Calculated properties

aqueous-phase Si–Br cleavage through HF attack on a Si(SiH3)3–Br cluster representing silicon after halogen etching, 6 further explicit waters, etchant at 1 mol/L, associative path / PBE0-D3(BJ)/SMD//B3LYP-D4 (remark: this method missed its lab check; rough, as its top isn't a saddle) / Gibbs energy of activation at 25 °C taken as the largest increase from the reactants or any preceding minimum: 37.0 kJ mol⁻¹ / decadic logarithm of the Eyring–Polanyi rate per bond in s⁻¹ at 25 °C with etchant at 1 mol dm⁻³: 6.3